Calculated properties

indium(II) sulfide (InS), two-dimensional structure, +3% biaxial strain in its plane by r2SCAN -> electron affinity 4.6 eV
trigonal Mg2O3Zn [P-3m1, No. 164], -2% biaxial strain in the (0001) plane by LDA -> strain normal to the (0001) plane 1.133 %